Relaxed structures from a DFT study of interstitial Cu in Zn2SnO4 (P4122)

They can include metastable forms and reference structures, such as a clean host or a free molecule. Learned potentials proposed many of the starting structures, and made any amorphous part.

A periodic cell (CuO64Sn16Zn32, charge +1), relaxed in r2SCAN with forces of up to 0.18 eV/Å left:
113
Lattice="6.133 6.133 -8.6148 6.133 -6.133 -8.6148 -6.133 6.133 -8.6148" pbc="T T T"
Zn 4.757 6.125 -23.737
O 6.057 4.579 -23.625
O 4.534 3.216 -21.628
Zn 6.202 4.724 -21.608
O 7.741 3.168 -21.454
O 4.546 6.024 -21.308
O 2.864 4.6 -19.526
O 6.326 4.61 -19.535
Sn 7.587 3.05 -19.375
O 2.938 1.571 -19.256
O 6.194 1.571 -19.317
O 9.065 1.56 -19.28
Zn 4.645 5.451 -19.282
O 2.921 7.747 -19.3
O 4.564 6.333 -17.426
O 1.54 0.047 -17.252
O 7.696 0.057 -17.266
O 1.591 2.917 -17.278
O 7.714 2.923 -17.298
O 1.587 6.205 -17.263
O 1.552 9.089 -17.303
O 10.696 0.06 -17.184
Sn 3.049 1.389 -17.172
Zn 6.131 1.351 -17.21
Sn 9.193 1.431 -17.213
Cu 4.374 4.542 -17.16
Sn 3.027 7.643 -17.215
O 4.558 0.019 -17.139
O 4.59 2.746 -17.005
Zn 1.566 4.575 -16.138
Zn 7.664 4.57 -16.14
O 3.236 7.65 -15.154
Zn 4.774 -0.055 -15.064
O -0.086 1.548 -15.087
O 3.189 1.517 -15.087
O 6.107 1.497 -15.068
O 9.37 1.548 -15.128
Sn -1.432 3.078 -15.073
Zn -1.368 6.128 -15.065
O -0.044 7.696 -15.125
Sn -1.426 9.181 -15.069
O 9.367 -1.541 -15.012
O 3.236 4.526 -14.953
O 6.043 4.533 -14.978
O -0.051 4.567 -15.015
Sn 4.716 2.949 -14.924
Zn 4.767 6.14 -14.936
Zn 1.54 1.549 -13.968
Zn 7.725 1.56 -13.968
Zn 1.568 7.666 -13.983
O 4.571 -2.958 -13.002
Sn 9.129 -1.469 -12.981
O 4.574 -0.089 -12.958
O -1.576 3.261 -13.015
O -1.572 6.094 -12.971
Sn 3.084 -1.469 -12.912
Zn 6.118 -1.406 -12.886
O 1.603 -0.078 -12.882
O 7.674 -0.069 -12.887
O 4.553 3.184 -12.91
Sn 3.056 4.681 -12.879
Zn -0.003 4.776 -12.913
Zn 6.133 4.759 -12.876
O 4.557 6.056 -12.909
O 7.685 -2.963 -12.83
O 1.57 3.198 -12.816
O 7.713 3.216 -12.83
O 1.568 6.062 -12.848
Zn 4.579 1.504 -11.806
Zn -1.565 1.731 -11.847
Zn -1.562 7.709 -11.821
O -3.216 4.566 -10.851
O 2.972 -1.608 -10.842
O 6.201 -1.588 -10.797
Zn 1.497 0.01 -10.78
Zn 7.494 -0.006 -10.771
Sn 1.428 3.063 -10.754
Sn 7.549 3.079 -10.766
O 2.912 4.548 -10.818
O 0.051 4.56 -10.812
O 6.187 4.576 -10.801
O 6.203 -4.567 -10.691
Sn 7.589 -3.078 -10.739
O 0.062 1.55 -10.727
O 2.929 1.566 -10.662
O 6.2 1.555 -10.696
Zn 1.366 6.132 -10.748
Zn 4.594 -1.575 -9.669
Zn -1.569 4.583 -9.692
Zn 4.567 4.565 -9.679
O 1.561 0.061 -8.652
O 1.574 2.923 -8.684
Zn 6.125 -4.749 -8.609
Zn 0.036 1.426 -8.596
Sn 3.068 1.426 -8.59
Zn 6.128 1.362 -8.612
O 4.558 -3.22 -8.513
O 4.568 0.052 -8.545
O -1.581 2.945 -8.514
O 4.554 2.918 -8.516
Zn -4.57 4.579 -7.514
Zn 1.549 4.577 -7.542
O -0.066 1.522 -6.519
O 3.201 1.584 -6.528
O 3.196 -1.577 -6.374
Sn -1.423 3.045 -6.449
O -2.926 4.513 -6.366
O -0.038 4.525 -6.385
Zn 1.557 1.544 -5.375
Sn 3.055 -1.403 -4.308
O 1.549 -0.051 -4.237
Zn -1.549 1.561 -3.19
Zn 1.384 0.006 -2.13

A periodic cell (CuO64Sn16Zn32, charge +3), relaxed in r2SCAN with forces of up to 0.17 eV/Å left:
113
Lattice="6.133 6.133 -8.6148 6.133 -6.133 -8.6148 -6.133 6.133 -8.6148" pbc="T T T"
Zn 4.733 6.092 -23.788
O 4.545 3.227 -21.609
Zn 6.125 4.74 -21.638
O 7.617 3.228 -21.423
O 4.552 5.968 -21.194
O 2.787 4.567 -19.513
Sn 7.578 3.007 -19.38
O 2.916 1.565 -19.291
O 6.186 1.553 -19.298
O 9.058 1.556 -19.275
O 2.955 7.697 -19.273
Zn 4.409 5.518 -19.168
O 6.159 4.551 -19.101
O 1.557 0.054 -17.261
O 1.582 2.912 -17.298
O 7.722 2.949 -17.289
Cu 5.76 4.476 -17.266
O 1.58 6.185 -17.267
O 4.613 6.219 -17.327
O 1.563 9.055 -17.296
O 10.691 0.05 -17.202
O 7.692 0.063 -17.25
Zn 6.116 1.299 -17.178
Zn -0.001 1.362 -17.225
Sn 3.052 1.427 -17.229
Sn 9.201 1.421 -17.205
Sn 3.034 7.593 -17.189
O 4.532 0.031 -17.144
O 4.679 2.834 -17.062
Zn 1.582 4.562 -16.146
Zn 1.552 10.706 -16.15
O 5.974 4.555 -15.411
Zn 4.738 -0.044 -15.059
O -0.082 1.492 -15.08
O 3.166 1.541 -15.142
O 6.066 1.53 -15.057
O 9.368 1.547 -15.121
Sn -1.388 3.041 -15.052
Zn -1.344 6.117 -15.055
O -0.058 7.687 -15.122
O 3.202 7.659 -15.133
Sn -1.446 9.166 -15.057
O 3.177 -1.604 -14.963
O 9.36 -1.54 -14.997
Sn 4.649 2.963 -14.973
O -0.026 4.546 -14.996
O 3.241 4.536 -14.965
Zn 4.696 6.156 -14.968
O -0.094 10.699 -15.033
Zn 1.534 1.531 -13.967
Zn 7.702 1.547 -13.973
Zn 1.532 7.676 -13.972
O 4.503 -2.956 -12.981
Sn 9.107 -1.485 -12.967
O 4.522 -0.067 -12.957
O -1.569 3.245 -12.999
O 4.609 3.232 -12.956
O -1.581 6.088 -12.959
Sn 3.042 -1.455 -12.903
Zn 6.09 -1.384 -12.895
O 7.664 -0.073 -12.879
Sn -3.073 4.715 -12.888
Sn 3.039 4.69 -12.898
Zn -0.007 4.781 -12.899
O 4.575 6.036 -12.941
O 7.657 -2.972 -12.842
O 1.513 -0.097 -12.822
O 1.592 3.178 -12.819
O 7.682 3.224 -12.837
Zn 6.092 4.735 -12.754
O 1.564 6.076 -12.837
Zn 4.577 1.528 -11.807
Zn -1.535 1.717 -11.843
Zn -1.563 7.704 -11.822
Zn 4.572 7.677 -11.812
Sn 7.527 -3.097 -10.76
O 2.872 -1.593 -10.83
O 6.133 -1.605 -10.816
Zn 1.451 0.022 -10.77
Zn 7.442 -0.037 -10.762
Sn 7.574 3.044 -10.752
Sn 1.436 3.063 -10.753
O -3.216 4.545 -10.833
O 0.049 4.55 -10.805
O 2.918 4.544 -10.833
O 6.183 -4.609 -10.699
O 0.067 1.546 -10.695
O 6.196 1.546 -10.695
O 2.923 1.559 -10.661
O 6.2 4.546 -10.746
Zn 1.368 6.113 -10.732
Zn 4.548 -1.585 -9.668
Zn 4.555 4.54 -9.667
Zn -1.57 4.565 -9.677
O 1.536 0.041 -8.651
O 1.576 2.923 -8.679
Sn 3.065 1.434 -8.591
Zn 6.123 1.356 -8.603
Zn 0.014 1.481 -8.577
O 4.549 -3.226 -8.497
O 4.538 0.035 -8.536
O -1.6 2.924 -8.498
O 4.551 2.903 -8.506
Zn 1.83 -1.546 -7.533
Zn 1.536 4.571 -7.524
O -0.1 1.525 -6.508
O 3.176 1.572 -6.524
Sn -1.452 3.054 -6.425
O -0.069 4.539 -6.38
O 3.274 -1.583 -6.329
Zn 1.522 1.526 -5.369
O 1.502 -0.112 -4.274
Zn 1.389 -0.018 -2.111

A periodic cell (CuO64Sn16Zn32, charge +2, atomic moments summing to 1 μB), relaxed in r2SCAN with forces of up to 0.23 eV/Å left:
113
Lattice="6.133 6.133 -8.6148 6.133 -6.133 -8.6148 -6.133 6.133 -8.6148" pbc="T T T"
Zn 4.737 6.094 -23.782
O 6.043 4.567 -23.638
O 4.541 3.225 -21.61
Zn 6.13 4.732 -21.612
O 7.637 3.215 -21.421
O 4.547 5.976 -21.207
O 2.792 4.567 -19.515
Sn 7.577 3.022 -19.37
O 2.912 1.56 -19.289
O 6.186 1.556 -19.3
O 9.058 1.557 -19.277
O 2.944 7.705 -19.281
O 6.187 4.557 -19.164
Zn 4.429 5.504 -19.176
O 1.559 0.055 -17.256
O 7.694 0.058 -17.251
O 1.57 2.907 -17.294
O 7.726 2.938 -17.283
Cu 5.705 4.464 -17.281
O 1.575 6.186 -17.271
O 4.598 6.236 -17.342
O 1.563 9.056 -17.296
O 10.69 0.051 -17.201
Zn 6.112 1.31 -17.181
Zn -0.001 1.363 -17.224
Sn 3.061 1.429 -17.22
Sn 9.198 1.426 -17.203
Sn 3.036 7.588 -17.196
O 4.534 0.02 -17.143
O 4.623 2.819 -17.056
Zn 1.582 4.56 -16.151
Zn 1.554 10.706 -16.148
O 5.988 4.547 -15.356
Zn 4.739 -0.042 -15.062
O -0.085 1.497 -15.073
O 3.164 1.532 -15.125
O 6.066 1.525 -15.06
O 9.369 1.543 -15.118
Sn -1.396 3.045 -15.054
Zn -1.343 6.119 -15.056
O -0.054 7.69 -15.118
O 3.205 7.658 -15.137
Sn -1.441 9.167 -15.057
O 3.175 -1.612 -14.96
O 9.359 -1.543 -14.995
Sn 4.654 2.974 -14.989
O -0.028 4.547 -14.998
O 3.229 4.541 -14.966
Zn 4.715 6.141 -14.988
Zn 1.536 1.527 -13.96
Zn 7.698 1.551 -13.977
Zn 1.54 7.675 -13.973
O 4.509 -2.955 -12.984
Sn 9.109 -1.482 -12.965
O 4.527 -0.069 -12.956
O -1.57 3.244 -12.998
O 4.597 3.225 -12.963
O -1.578 6.089 -12.957
Sn 3.043 -1.454 -12.899
Zn 6.089 -1.387 -12.894
O 7.661 -0.072 -12.882
Sn -3.073 4.716 -12.895
Sn 3.045 4.691 -12.902
Zn -0.006 4.781 -12.899
O 4.575 6.039 -12.946
O 7.66 -2.972 -12.839
O 1.519 -0.098 -12.821
O 1.59 3.183 -12.819
O 7.686 3.222 -12.837
Zn 6.097 4.736 -12.778
O 1.565 6.075 -12.837
Zn 4.571 1.534 -11.814
Zn -1.542 1.718 -11.838
Zn -1.567 7.706 -11.818
Zn 4.57 7.676 -11.817
Sn 7.536 -3.097 -10.753
O 2.894 -1.596 -10.829
O 6.14 -1.607 -10.813
Zn 1.443 0.01 -10.755
Zn 7.44 -0.034 -10.761
Sn 7.566 3.046 -10.755
Sn 1.438 3.063 -10.754
O -3.216 4.543 -10.836
O 0.051 4.549 -10.805
O 2.92 4.547 -10.835
O 6.196 4.547 -10.754
O 6.181 -4.605 -10.702
O 6.191 1.549 -10.701
O 0.066 1.551 -10.699
O 2.927 1.566 -10.657
Zn 1.365 6.117 -10.733
Zn 4.553 -1.585 -9.663
Zn 4.555 4.542 -9.67
Zn -1.57 4.562 -9.675
O 1.578 2.925 -8.68
O 1.55 0.055 -8.633
Sn 3.07 1.431 -8.585
Zn 6.126 1.358 -8.604
Zn 0.016 1.471 -8.578
O 4.556 -3.227 -8.498
O 4.551 0.04 -8.537
O -1.6 2.925 -8.497
O 4.551 2.909 -8.505
Zn 1.781 -1.549 -7.505
Zn 1.533 4.57 -7.526
O -0.096 1.529 -6.505
O 3.183 1.576 -6.519
Sn -1.452 3.051 -6.429
O -0.068 4.536 -6.378
O 3.271 -1.581 -6.333
Zn 1.527 1.525 -5.369
O 1.511 -0.106 -4.27
Zn 1.383 -0.018 -2.111

A periodic cell (CuO64Sn16Zn32, charge +3), relaxed in r2SCAN with forces of up to 0.19 eV/Å left:
113
Lattice="6.133 6.133 -8.6148 6.133 -6.133 -8.6148 -6.133 6.133 -8.6148" pbc="T T T"
Zn 4.727 6.178 -23.684
O 4.578 3.224 -21.644
O 4.596 6.055 -21.645
Zn 6.102 4.758 -21.415
O 7.645 3.2 -21.344
O 2.927 4.589 -19.492
O 6.184 4.573 -19.359
O 2.928 7.707 -19.369
O 2.917 1.631 -19.335
O 9.052 1.57 -19.273
Sn 7.573 3.091 -19.262
Zn 4.541 4.596 -18.283
O 1.536 0.223 -17.433
O 1.539 9.075 -17.413
O 7.694 0.052 -17.255
Sn 3.077 1.52 -17.268
O 1.582 2.994 -17.348
O 1.535 6.231 -17.318
Sn 3.056 7.57 -17.32
O 4.521 0.065 -17.173
Zn 6.128 1.364 -17.228
Sn 9.218 1.407 -17.217
O 4.589 2.939 -17.159
O 7.712 2.891 -17.247
O 10.736 0.026 -17.138
O 4.526 6.204 -17.121
Zn 1.562 4.62 -16.155
Zn 7.693 4.566 -16.121
O 3.207 1.567 -15.189
O 9.364 1.567 -15.157
O 2.993 7.841 -15.202
Zn 4.782 0.067 -15.101
O -0.045 1.536 -15.147
O 6.085 1.58 -15.144
Sn -1.411 3.058 -15.082
Sn 4.708 3.072 -15.083
Zn -1.395 6.072 -15.104
Zn 4.725 6.09 -15.071
Sn -1.497 9.192 -15.084
O 0.177 10.448 -15.07
O 9.378 -1.552 -15.026
O -0.045 4.571 -15.009
O 3.203 4.556 -14.984
O 6.067 4.578 -15.024
O 0.113 7.819 -14.991
Cu 1.565 9.075 -15.015
Zn 1.568 1.518 -14.005
Zn 7.701 1.575 -14.027
Zn 0.893 7.523 -13.19
O 4.52 -0.076 -13.069
O 4.503 -2.921 -13.046
Zn 6.12 -1.368 -12.958
O -1.568 3.2 -13.014
O 4.579 3.18 -13.018
Zn 6.134 4.781 -12.951
O -1.503 6.102 -13.016
O 4.522 6.072 -13.003
O 7.708 -2.903 -12.884
Sn 3.054 -1.447 -12.863
Sn 9.192 -1.42 -12.939
O 1.549 -0.104 -12.861
O 7.693 -0.06 -12.926
O 7.73 3.238 -12.91
Zn -0.021 4.598 -12.872
Sn 3.088 4.625 -12.901
Sn -3.041 4.724 -12.942
O 1.6 3.131 -12.813
O 1.524 5.881 -12.712
Zn 4.545 1.537 -11.888
Zn -1.53 1.551 -11.867
Zn 4.533 7.689 -11.867
Zn -1.622 7.704 -11.832
O 6.168 -1.534 -10.873
Sn 7.565 3.066 -10.881
O -3.206 4.569 -10.883
O 6.164 -4.518 -10.769
Sn 7.547 -3.029 -10.801
O 2.938 -1.575 -10.811
Zn 7.508 0.006 -10.822
O 6.189 1.567 -10.812
O 0.053 4.5 -10.768
O 2.957 4.489 -10.822
O 6.202 4.582 -10.848
O 0.093 7.678 -10.813
Zn 1.38 -0.006 -10.738
O 0.051 1.531 -10.692
O 2.937 1.527 -10.671
Sn 1.444 3.019 -10.746
Zn 1.391 6.034 -10.661
Zn 4.603 -1.566 -9.681
Zn -1.579 4.572 -9.698
Zn 4.596 4.559 -9.701
Zn 6.1 1.373 -8.777
Zn 6.101 -4.659 -8.668
O 1.596 2.894 -8.666
O 1.566 0.046 -8.634
Zn -0.005 1.355 -8.607
Sn 3.069 1.4 -8.613
O 4.562 -3.212 -8.533
O 4.606 0.059 -8.525
O -1.613 2.921 -8.534
O 4.605 2.881 -8.515
Zn -4.681 4.744 -7.978
Zn 1.532 4.556 -7.549
O -0.114 1.538 -6.505
O 3.245 1.54 -6.529
Sn -1.447 3.048 -6.48
O 3.236 -1.571 -6.39
O -3.229 4.309 -6.389
O -0.133 4.581 -6.45
Zn 1.535 1.566 -5.396
O 1.585 -0.046 -4.293
Zn 1.345 0.06 -2.255

A periodic cell (CuO64Sn16Zn32, charge +1), relaxed in r2SCAN with forces of up to 0.18 eV/Å left:
113
Lattice="6.133 6.133 -8.6148 6.133 -6.133 -8.6148 -6.133 6.133 -8.6148" pbc="T T T"
Zn 4.77 6.136 -23.677
O 6.088 4.571 -23.632
O 4.546 3.225 -21.631
O 4.574 6.073 -21.587
Sn 3.065 4.712 -21.523
Zn 6.141 4.766 -21.532
O 7.728 3.209 -21.449
Zn 4.583 7.68 -20.464
O 2.93 4.55 -19.457
Sn 7.578 3.091 -19.356
O 6.207 4.585 -19.436
O 9.015 1.52 -19.257
O 2.857 1.572 -19.28
O 6.028 1.715 -19.298
O 2.945 7.719 -19.317
Zn 4.584 4.566 -18.307
O 1.567 0.062 -17.275
O 1.573 2.933 -17.299
O 7.696 2.929 -17.298
O 1.594 6.212 -17.278
Sn 3.107 7.577 -17.263
O 1.611 9.068 -17.312
O 4.577 0.068 -17.185
O 10.681 0.075 -17.166
Zn 0.005 1.374 -17.223
Sn 3.062 1.44 -17.216
Zn 6.115 1.408 -17.198
Sn 9.21 1.486 -17.174
O 4.593 6.192 -17.19
Zn 0.02 7.522 -17.238
O 7.705 0.095 -17.115
O 4.556 2.923 -17.139
Zn 1.571 4.594 -16.146
O 3.22 1.568 -15.152
O -0.066 7.729 -15.154
O 3.268 7.72 -15.201
Zn 4.761 0.004 -15.073
O -0.06 1.568 -15.128
O 6.08 1.569 -15.112
O 9.348 1.599 -15.123
Sn -1.433 3.072 -15.075
Sn 4.718 3.068 -15.075
Zn -1.348 6.137 -15.07
Zn 4.778 6.132 -15.089
Sn -1.438 9.225 -15.084
O 3.218 -1.582 -14.991
O 6.085 -1.555 -15.006
O 9.349 -1.557 -14.979
O 3.243 4.538 -15.023
O -0.067 4.552 -15.043
O 6.09 4.573 -15.008
Zn 1.623 7.836 -14.195
Zn 1.568 1.528 -14.021
Zn 7.688 1.573 -13.977
O 1.586 5.995 -13.291
O 4.559 -2.936 -13.006
O 4.578 -0.055 -12.972
O -1.557 3.21 -12.996
O 4.573 3.204 -13.006
Zn 0.016 4.582 -12.957
Sn 3.093 4.677 -12.963
O -1.548 6.081 -12.963
O 4.561 6.077 -12.968
Sn 3.089 -1.433 -12.921
Zn 6.138 -1.366 -12.916
O 1.585 -0.064 -12.864
O 7.704 -0.046 -12.858
Sn -3.06 4.706 -12.919
Zn 6.144 4.768 -12.919
O 7.713 -2.919 -12.821
O 1.604 3.184 -12.844
O 7.723 3.221 -12.827
Cu 0.536 6.913 -12.127
Zn -1.796 7.765 -11.894
Zn 4.607 1.562 -11.848
Zn 4.563 7.694 -11.837
O 2.975 4.523 -10.876
O -3.176 4.566 -10.853
O 2.95 -1.596 -10.844
O 6.188 -1.533 -10.818
Zn 1.401 -0.018 -10.759
Zn 7.523 0.018 -10.761
Sn 1.466 2.996 -10.791
Sn 7.591 3.084 -10.761
O 0.136 4.556 -10.808
O 6.21 4.581 -10.821
O 6.164 -4.551 -10.697
Sn 7.534 -3.045 -10.747
O 0.069 1.542 -10.722
O 2.958 1.551 -10.68
O 6.212 1.587 -10.707
Zn 1.614 5.88 -10.381
Zn 4.586 -1.534 -9.676
Zn -1.537 4.576 -9.692
Zn 4.63 4.586 -9.667
O 1.59 0.062 -8.666
O 1.607 2.939 -8.714
Zn 0.022 1.375 -8.611
Sn 3.089 1.436 -8.601
O 4.552 -3.187 -8.526
O 4.588 0.072 -8.547
O -1.535 2.933 -8.542
O 4.559 2.946 -8.534
Zn 1.566 -1.539 -7.518
Zn 1.575 4.526 -7.472
Zn -4.559 4.583 -7.538
O -0.037 1.572 -6.52
O 3.216 1.592 -6.535
Sn -1.405 3.078 -6.467
O 3.214 -1.566 -6.368
Zn 1.562 1.573 -5.38
O 1.58 -0.043 -4.246
Zn 1.362 0.017 -2.148

A periodic cell (CuO64Sn16Zn32, charge +1), relaxed in r2SCAN with forces of up to 0.20 eV/Å left:
113
Lattice="6.133 6.133 -8.6148 6.133 -6.133 -8.6148 -6.133 6.133 -8.6148" pbc="T T T"
Zn 4.761 6.117 -23.733
O 4.551 6.024 -21.661
O 4.542 3.194 -21.64
Zn 6.137 4.742 -21.556
O 7.697 3.216 -21.449
Zn 4.445 7.652 -20.675
O 2.925 4.571 -19.488
Sn 7.562 3.075 -19.385
O 6.19 4.585 -19.437
O 2.926 1.599 -19.295
O 6.184 1.576 -19.329
O 9.053 1.581 -19.305
O 2.924 7.714 -19.292
Zn 4.562 4.594 -18.323
O 7.69 0.048 -17.291
O 1.586 0.073 -17.284
O 1.554 2.95 -17.314
O 7.701 2.909 -17.319
O 1.542 6.165 -17.291
O 1.508 9.048 -17.317
O 4.568 0.149 -17.158
O 10.702 0.056 -17.189
Zn 6.144 1.419 -17.222
Sn 9.194 1.421 -17.241
Sn 3.046 1.494 -17.219
O 4.553 6.236 -17.16
Sn 2.977 7.56 -17.179
O 4.54 2.978 -17.143
Zn 7.709 4.495 -16.13
Zn 1.543 4.567 -16.138
O 3.202 1.619 -15.156
O 9.336 1.581 -15.173
Zn 4.745 0.033 -15.07
O -0.066 1.569 -15.137
O 6.069 1.599 -15.132
Sn -1.435 3.073 -15.105
Sn 4.699 3.104 -15.082
Zn -1.372 6.135 -15.074
O -0.063 7.694 -15.133
O 3.191 7.72 -15.136
Sn -1.44 9.19 -15.091
O 3.187 -1.548 -14.973
O -0.063 4.569 -15.012
O 3.202 4.595 -14.994
O 6.064 4.624 -15.045
Zn 4.661 6.153 -15.004
O -0.065 10.688 -15.039
Zn 1.549 1.566 -14.002
Zn 7.687 1.562 -14.014
Zn 1.525 7.706 -13.97
O 4.545 -2.911 -12.996
Sn 9.179 -1.464 -12.957
O 4.569 -0.052 -12.989
O -1.596 3.219 -13.038
O 4.571 3.237 -13.018
O -1.569 6.075 -12.965
O 4.564 6.091 -12.951
Sn 3.061 -1.422 -12.917
Zn 6.129 -1.364 -12.927
O 1.565 -0.062 -12.893
O 7.708 -0.057 -12.891
O 1.612 3.237 -12.866
Sn 3.075 4.72 -12.923
Zn 0.004 4.761 -12.927
Zn 6.132 4.771 -12.924
O 1.566 6.084 -12.859
O 7.692 -2.925 -12.838
O 7.713 3.211 -12.846
Zn 4.606 1.574 -11.889
Zn -1.563 7.705 -11.846
O 0.129 1.558 -11.063
O 2.927 -1.577 -10.856
O -3.217 4.582 -10.876
O 2.957 4.568 -10.85
Sn 7.56 -3.053 -10.766
O 6.187 -1.559 -10.837
Zn 1.401 -0.013 -10.806
Zn 7.502 0 -10.796
Sn 1.53 3.072 -10.809
Sn 7.558 3.075 -10.775
O 0.084 4.561 -10.823
O 6.204 4.583 -10.831
Zn 1.383 6.157 -10.771
O 6.194 -4.558 -10.715
O 2.958 1.558 -10.709
O 6.197 1.566 -10.736
Cu -0.911 2.413 -9.842
Zn -1.599 4.831 -9.777
Zn 4.576 -1.57 -9.705
Zn 4.604 4.573 -9.694
O 1.665 -0.033 -8.708
O 1.56 2.851 -8.726
Zn 6.134 -4.763 -8.622
O 4.593 0.044 -8.57
Sn 3.114 1.421 -8.645
Zn 6.121 1.377 -8.632
O 4.546 -3.213 -8.548
O 4.556 2.925 -8.546
O -1.851 3.149 -8.474
Zn 0.175 1.051 -8.271
Zn 1.539 4.547 -7.568
Zn -4.571 4.584 -7.545
O 3.193 1.559 -6.569
O 3.209 -1.567 -6.396
O -0.094 1.591 -6.432
Sn -1.469 3.103 -6.435
O 3.182 4.524 -6.411
O -0.075 4.574 -6.427
Zn 1.591 1.575 -5.351
Sn 3.057 -1.423 -4.333
O 1.563 -0.05 -4.265
Zn -1.56 1.581 -3.217
Zn 1.384 0.021 -2.157

A periodic cell (CuO64Sn16Zn32, charge +2, atomic moments summing to 1 μB), relaxed in r2SCAN with forces of up to 0.20 eV/Å left:
113
Lattice="6.133 6.133 -8.6148 6.133 -6.133 -8.6148 -6.133 6.133 -8.6148" pbc="T T T"
Zn 4.774 6.142 -23.695
O 4.557 3.217 -21.637
O 4.588 6.061 -21.634
Zn 6.108 4.757 -21.467
O 7.646 3.191 -21.368
O 2.927 4.587 -19.493
O 6.189 4.565 -19.393
O 2.926 7.713 -19.354
O 2.909 1.627 -19.327
O 9.054 1.569 -19.275
Sn 7.578 3.087 -19.284
Zn 4.556 4.588 -18.301
O 1.538 0.201 -17.41
O 1.556 9.083 -17.381
O 7.692 0.052 -17.259
Sn 3.073 1.514 -17.262
O 7.703 2.895 -17.261
O 1.582 2.991 -17.345
O 1.542 6.229 -17.314
Sn 3.079 7.563 -17.303
O 10.729 0.038 -17.156
O 4.527 0.075 -17.184
Zn 6.131 1.365 -17.227
Sn 9.215 1.41 -17.211
O 4.588 2.935 -17.162
O 4.548 6.186 -17.155
Zn 1.558 4.62 -16.153
Zn 7.687 4.569 -16.123
O 3.205 1.57 -15.188
O 9.358 1.568 -15.156
O 3.104 7.78 -15.227
Zn 4.772 0.051 -15.101
O -0.045 1.548 -15.149
O 6.081 1.581 -15.144
Sn -1.425 3.056 -15.083
Sn 4.707 3.075 -15.083
Zn -1.373 6.092 -15.095
Zn 4.707 6.116 -15.071
Sn -1.497 9.201 -15.091
O 0.081 10.532 -15.054
O 9.357 -1.555 -15.022
O 3.197 4.549 -14.982
O -0.05 4.559 -15.008
O 6.063 4.58 -15.023
O 0.014 7.768 -15.004
Cu 1.592 9.016 -15.004
Zn 1.566 1.529 -14.005
Zn 7.698 1.576 -14.022
Zn 0.835 7.518 -13.227
O 4.532 -0.07 -13.054
O 4.52 -2.921 -13.042
Zn 6.121 -1.369 -12.958
O -1.574 3.195 -13.011
O 4.574 3.182 -13.017
O -1.515 6.091 -12.99
O 4.528 6.066 -12.986
O 7.704 -2.905 -12.875
Sn 3.062 -1.444 -12.896
Sn 9.187 -1.414 -12.944
O 1.555 -0.095 -12.871
O 7.689 -0.054 -12.915
O 7.724 3.232 -12.889
Zn -0.026 4.599 -12.873
Sn 3.085 4.633 -12.901
Sn -3.049 4.718 -12.945
Zn 6.134 4.78 -12.949
O 1.598 3.138 -12.815
O 1.52 5.895 -12.722
Zn -1.536 1.547 -11.861
Zn 4.554 1.537 -11.883
Zn 4.536 7.693 -11.871
Zn -1.633 7.705 -11.83
O 6.17 -1.532 -10.866
O -3.207 4.577 -10.879
O 6.167 -4.519 -10.763
Sn 7.545 -3.024 -10.799
O 2.937 -1.581 -10.837
Zn 1.383 -0.01 -10.759
Zn 7.507 0.011 -10.816
O 6.188 1.574 -10.785
Sn 7.567 3.075 -10.848
O 0.056 4.504 -10.774
O 2.956 4.492 -10.824
O 6.199 4.584 -10.844
O 0.093 7.678 -10.827
O 0.058 1.53 -10.703
O 2.94 1.528 -10.675
Sn 1.446 3.019 -10.747
Zn 1.393 6.038 -10.668
Zn 4.593 -1.563 -9.691
Zn -1.576 4.573 -9.696
Zn 4.596 4.561 -9.696
Zn 6.1 -4.663 -8.666
O 1.57 0.037 -8.654
Zn 6.107 1.372 -8.734
O 1.595 2.896 -8.677
Zn -0.001 1.35 -8.608
Sn 3.068 1.399 -8.61
O -1.587 2.925 -8.555
O 4.556 -3.206 -8.537
O 4.597 0.053 -8.537
O 4.594 2.882 -8.528
Zn -4.659 4.758 -7.851
Zn 1.534 4.552 -7.546
O -0.094 1.545 -6.513
O 3.227 1.55 -6.537
Sn -1.443 3.049 -6.492
O 3.225 -1.577 -6.387
O -3.156 4.365 -6.382
O -0.121 4.581 -6.448
Zn 1.538 1.568 -5.402
O 1.582 -0.043 -4.285
Zn 1.348 0.053 -2.239
